Formula  Theory  Remark  Result
InxGa1−xAs (x = 0.4375)/InxAl1−xAs (x = 0.375) heterostructure on In0.5Al0.5As(001)  HSE06+SOC  -  CBM of In0.375Al0.625As relative to In0.4375Ga0.5625As 0.668 eV; VBM of In0.4375Ga0.5625As relative to In0.375Al0.625As 0.316 eV; calculated band gap Eg of In0.4375Ga0.5625As 0.645 eV; calculated band gap Eg of In0.375Al0.625As 1.63 eV
Ge/Si1−xGex (x = 0.3125) heterostructure on Si0.5Ge0.5(001)  HSE06+SOC  -  CBM of Si0.6875Ge0.3125 relative to Ge -0.421 eV; VBM of Ge relative to Si0.6875Ge0.3125 0.633 eV; calculated band gap Eg of Ge 0.681 eV; calculated band gap Eg of Si0.6875Ge0.3125 0.893 eV
In0.4375Ga0.5625As0.75P0.25/AlxGa1−xAs (x = 0.5) heterostructure on GaAs(001)  HSE06+SOC  -  CBM of Al0.5Ga0.5As relative to In0.4375Ga0.5625As0.75P0.25 0.577 eV; VBM of In0.4375Ga0.5625As0.75P0.25 relative to Al0.5Ga0.5As 0.323 eV; calculated band gap Eg of In0.4375Ga0.5625As0.75P0.25 1.06 eV; calculated band gap Eg of Al0.5Ga0.5As 1.96 eV
ZnSe/AlAs0.5P0.5 on GaAs0.6P0.4(110)  HSE06+SOC  this method failed a lab check: barrier for electrons  CBM of AlAs0.5P0.5 relative to ZnSe -0.0722 eV
InAs/InAs1−xPx (x = 0.625) heterostructure on InAs0.625P0.375(001)  HSE06+SOC  -  CBM of InAs0.375P0.625 relative to InAs 0.291 eV; VBM of InAs relative to InAs0.375P0.625 0.260 eV; calculated band gap Eg of InAs 0.312 eV; calculated band gap Eg of InAs0.375P0.625 0.864 eV
Si0.9375Sn0.0625/Si on Si0.875Ge0.125(001)  HSE06+SOC  -  CBM of Si relative to Si0.9375Sn0.0625 -0.0593 eV; VBM of Si0.9375Sn0.0625 relative to Si 0.199 eV; calculated band gap Eg of Si0.9375Sn0.0625 0.907 eV; calculated band gap Eg of Si 1.05 eV
NaSbO3/PbZrxGe1−xO3 (x = 0.25) heterostructure on CaZr0.5Ge0.5O3(001)  a dielectric-dependent hybrid+SOC  this method failed a lab check: barrier for electrons  CBM of PbZr0.25Ge0.75O3 relative to NaSbO3 1.33 eV
Al0.0625Ga0.9375As0.5625Sb0.4375/In0.25Ga0.75As on InP(001)  HSE06+SOC  -  CBM of In0.25Ga0.75As relative to Al0.0625Ga0.9375As0.5625Sb0.4375 -0.392 eV; VBM of Al0.0625Ga0.9375As0.5625Sb0.4375 relative to In0.25Ga0.75As 0.236 eV; calculated band gap Eg of Al0.0625Ga0.9375As0.5625Sb0.4375 0.764 eV; calculated band gap Eg of In0.25Ga0.75As 0.609 eV
InxGa1−xSb (x = 0.625)/AlAs1−xSbx (x = 0.75) heterostructure on In0.25Al0.75Sb(001)  HSE06+SOC  -  CBM of AlAs0.25Sb0.75 relative to In0.625Ga0.375Sb 0.465 eV; VBM of In0.625Ga0.375Sb relative to AlAs0.25Sb0.75 0.485 eV; calculated band gap Eg of In0.625Ga0.375Sb 0.177 eV; calculated band gap Eg of AlAs0.25Sb0.75 1.13 eV
In0.125Ga0.875As/GaAs0.875P0.125 on GaAs(001)  HSE06+SOC  -  CBM of GaAs0.875P0.125 relative to In0.125Ga0.875As 0.215 eV; VBM of In0.125Ga0.875As relative to GaAs0.875P0.125 0.0965 eV; calculated band gap Eg of In0.125Ga0.875As 1.09 eV; calculated band gap Eg of GaAs0.875P0.125 1.40 eV
InxGa1−xN (x = 0.25)/GaN heterostructure on GaN(10−10)  HSE06+SOC  -  CBM of GaN relative to In0.25Ga0.75N 0.589 eV; calculated band gap Eg of In0.25Ga0.75N 2.43 eV; calculated band gap Eg of GaN 3.22 eV
Si1−xGex (x = 0.90625)/Ge1−xSnx (x = 0.125) heterostructure on Ge(110)  HSE06+SOC  -  CBM of Ge0.875Sn0.125 relative to Si0.09375Ge0.90625 -0.153 eV; VBM of Si0.09375Ge0.90625 relative to Ge0.875Sn0.125 -0.331 eV; calculated band gap Eg of Si0.09375Ge0.90625 0.749 eV; calculated band gap Eg of Ge0.875Sn0.125 0.266 eV
InxGa1−xAs (x = 0.625)/In0.3125Al0.6875As0.5625Sb0.4375 heterostructure on InP(001)  HSE06+SOC  -  CBM of In0.3125Al0.6875As0.5625Sb0.4375 relative to In0.625Ga0.375As 1.02 eV; VBM of In0.625Ga0.375As relative to In0.3125Al0.6875As0.5625Sb0.4375 -0.168 eV; calculated band gap Eg of In0.625Ga0.375As 0.536 eV; calculated band gap Eg of In0.3125Al0.6875As0.5625Sb0.4375 1.38 eV
Al0.25Ga0.75N/Al0.8125Ga0.1875N on Al0.625Ga0.375N(10−10)  HSE06+SOC  -  CBM of Al0.8125Ga0.1875N relative to Al0.25Ga0.75N 0.634 eV; calculated band gap Eg of Al0.25Ga0.75N 3.89 eV; calculated band gap Eg of Al0.8125Ga0.1875N 5.03 eV
In0.5625Al0.0625Ga0.375As/In0.5Al0.3125Ga0.1875As heterostructure on InP(001)  HSE06+SOC  -  CBM of In0.5Al0.3125Ga0.1875As relative to In0.5625Al0.0625Ga0.375As 0.274 eV; VBM of In0.5625Al0.0625Ga0.375As relative to In0.5Al0.3125Ga0.1875As 0.149 eV; calculated band gap Eg of In0.5625Al0.0625Ga0.375As 0.691 eV; calculated band gap Eg of In0.5Al0.3125Ga0.1875As 1.11 eV
In0.4375Ga0.5625As0.9375Sb0.0625/Al0.6875Ga0.3125As0.25Sb0.75 heterostructure on InP(001)  HSE06+SOC  -  CBM of Al0.6875Ga0.3125As0.25Sb0.75 relative to In0.4375Ga0.5625As0.9375Sb0.0625 0.963 eV; VBM of In0.4375Ga0.5625As0.9375Sb0.0625 relative to Al0.6875Ga0.3125As0.25Sb0.75 -0.282 eV; calculated band gap Eg of In0.4375Ga0.5625As0.9375Sb0.0625 0.539 eV; calculated band gap Eg of Al0.6875Ga0.3125As0.25Sb0.75 1.22 eV
AlxGa1−xN (x = 0.625)/AlN heterostructure on AlN(0001)  HSE06+SOC  -  CBM of AlN relative to Al0.625Ga0.375N 0.644 eV; calculated band gap Eg of Al0.625Ga0.375N 4.69 eV; calculated band gap Eg of AlN 5.64 eV
In0.4375Ga0.5625As0.9375Sb0.0625/In0.375Al0.125Ga0.5As0.625Sb0.375 heterostructure on InP(001)  HSE06+SOC  -  CBM of In0.375Al0.125Ga0.5As0.625Sb0.375 relative to In0.4375Ga0.5625As0.9375Sb0.0625 0.302 eV; VBM of In0.4375Ga0.5625As0.9375Sb0.0625 relative to In0.375Al0.125Ga0.5As0.625Sb0.375 -0.231 eV; calculated band gap Eg of In0.4375Ga0.5625As0.9375Sb0.0625 0.539 eV; calculated band gap Eg of In0.375Al0.125Ga0.5As0.625Sb0.375 0.611 eV
Si0.34375Ge0.65625/Si0.90625Ge0.09375 on Si(001)  HSE06+SOC  -  CBM of Si0.90625Ge0.09375 relative to Si0.34375Ge0.65625 -0.211 eV; VBM of Si0.34375Ge0.65625 relative to Si0.90625Ge0.09375 0.589 eV; calculated band gap Eg of Si0.34375Ge0.65625 0.668 eV; calculated band gap Eg of Si0.90625Ge0.09375 1.05 eV
InxGa1−xAs (x = 0.4375)/In0.375Al0.625As0.625P0.375 heterostructure on In0.5Al0.5As(001)  HSE06+SOC  -  CBM of In0.375Al0.625As0.625P0.375 relative to In0.4375Ga0.5625As 0.731 eV; VBM of In0.4375Ga0.5625As relative to In0.375Al0.625As0.625P0.375 0.387 eV; calculated band gap Eg of In0.4375Ga0.5625As 0.645 eV; calculated band gap Eg of In0.375Al0.625As0.625P0.375 1.76 eV
AgNbO3/NaSbO3 heterostructure on CaTiO3(001)  a dielectric-dependent hybrid+SOC  this method failed a lab check: barrier for electrons  CBM of NaSbO3 relative to AgNbO3 -0.0565 eV
InxGa1−xAs (x = 0.75)/AlAs heterostructure on In0.25Al0.75As(001)  HSE06+SOC  -  CBM of AlAs relative to In0.75Ga0.25As 0.718 eV; VBM of In0.75Ga0.25As relative to AlAs 0.638 eV; calculated band gap Eg of In0.75Ga0.25As 0.468 eV; calculated band gap Eg of AlAs 1.82 eV
In0.125Ga0.875As0.1875Sb0.8125/In0.5Al0.5As0.5Sb0.5 heterostructure on GaSb(001)  HSE06+SOC  -  CBM of In0.5Al0.5As0.5Sb0.5 relative to In0.125Ga0.875As0.1875Sb0.8125 0.250 eV; VBM of In0.125Ga0.875As0.1875Sb0.8125 relative to In0.5Al0.5As0.5Sb0.5 0.430 eV; calculated band gap Eg of In0.125Ga0.875As0.1875Sb0.8125 0.355 eV; calculated band gap Eg of In0.5Al0.5As0.5Sb0.5 1.03 eV
In0.6875Al0.3125P/Zn0.8125Mg0.1875S0.1875Se0.8125 on Ge(110)  HSE06+SOC  this method failed a lab check: barrier for electrons  CBM of Zn0.8125Mg0.1875S0.1875Se0.8125 relative to In0.6875Al0.3125P -0.0915 eV
In0.375Ga0.625As0.875Sb0.125/In0.25Al0.75As0.5Sb0.5 heterostructure on InP(001)  HSE06+SOC  -  CBM of In0.25Al0.75As0.5Sb0.5 relative to In0.375Ga0.625As0.875Sb0.125 0.909 eV; VBM of In0.375Ga0.625As0.875Sb0.125 relative to In0.25Al0.75As0.5Sb0.5 0.0340 eV; calculated band gap Eg of In0.375Ga0.625As0.875Sb0.125 0.502 eV; calculated band gap Eg of In0.25Al0.75As0.5Sb0.5 1.44 eV
Hg0.6875Cd0.3125Te/Hg0.125Cd0.875Te on CdTe(001)  HSE06+SOC  -  CBM of Hg0.125Cd0.875Te relative to Hg0.6875Cd0.3125Te 0.639 eV; VBM of Hg0.6875Cd0.3125Te relative to Hg0.125Cd0.875Te 0.269 eV; calculated band gap Eg of Hg0.6875Cd0.3125Te 0.105 eV; calculated band gap Eg of Hg0.125Cd0.875Te 1.01 eV
In0.3125Ga0.6875As0.125Sb0.875/In0.0625Al0.9375As0.375Sb0.625 heterostructure on GaSb(001)  HSE06+SOC  -  CBM of In0.0625Al0.9375As0.375Sb0.625 relative to In0.3125Ga0.6875As0.125Sb0.875 0.499 eV; VBM of In0.3125Ga0.6875As0.125Sb0.875 relative to In0.0625Al0.9375As0.375Sb0.625 0.539 eV; calculated band gap Eg of In0.3125Ga0.6875As0.125Sb0.875 0.333 eV; calculated band gap Eg of In0.0625Al0.9375As0.375Sb0.625 1.37 eV
β-(InxGa1−x)2O3 (x = 0.125)/β-(AlxGa1−x)2O3 (x = 0.625) heterostructure on β-Al0.25Ga1.75O3(010)  a dielectric-dependent hybrid+SOC  -  CBM of β-Al1.25Ga0.75O3 relative to β-In0.25Ga1.75O3 1.54 eV; calculated band gap Eg of β-In0.25Ga1.75O3 4.88 eV; calculated band gap Eg of β-Al1.25Ga0.75O3 6.45 eV
Al0.625Ga0.375N/Al0.375Ga0.625N on Al0.625Ga0.375N(0001)  HSE06+SOC  -  CBM of Al0.375Ga0.625N relative to Al0.625Ga0.375N -0.327 eV; calculated band gap Eg of Al0.625Ga0.375N 4.61 eV; calculated band gap Eg of Al0.375Ga0.625N 4.09 eV
NaSbO3/PbTiO3 heterostructure on LaGaO3(001)  a dielectric-dependent hybrid+SOC  this method failed a lab check: barrier for electrons  CBM of PbTiO3 relative to NaSbO3 0.968 eV
Si0.21875Ge0.78125/Si on Si(001)  HSE06+SOC  -  CBM of Si relative to Si0.21875Ge0.78125 -0.287 eV; VBM of Si0.21875Ge0.78125 relative to Si 0.820 eV; calculated band gap Eg of Si0.21875Ge0.78125 0.590 eV; calculated band gap Eg of Si 1.12 eV
Si0.25Ge0.6875Sn0.0625/Si1−xGex (x = 0.25) heterostructure on Si0.5Ge0.5(001)  HSE06+SOC  -  CBM of Si0.75Ge0.25 relative to Si0.25Ge0.6875Sn0.0625 -0.333 eV; VBM of Si0.25Ge0.6875Sn0.0625 relative to Si0.75Ge0.25 0.571 eV; calculated band gap Eg of Si0.25Ge0.6875Sn0.0625 0.631 eV; calculated band gap Eg of Si0.75Ge0.25 0.869 eV